Simulation summary

BaPtAsO6 (P312)
functional: r2SCAN
R at λ = 450 nm: 13 %
R at λ = 550 nm: 12 %
R at λ = 633 nm: 16 %
R at λ = 650 nm: 17 %